Computed values

MoCl5/hydroxylated β-Ga2O3(010) with terminal and bridging OH coverages of 5.8 and 5.8 nm⁻² respectively, coverage 0.73 per nm², intact by r²SCAN+rVV10 (remark: at best metastable, as a reacted form is lower in r2SCAN+rVV10; a bond of the surface opens) => shortest bond length between an Mo atom of the adsorbate and an O atom of the surface 1.79 Å, d_min(H···Cl) for O-H···Cl hydrogen bonds donated by the surface 2.10 Å, largest Mo-Cl bond length change, adsorbed minus free molecule 0.221 Å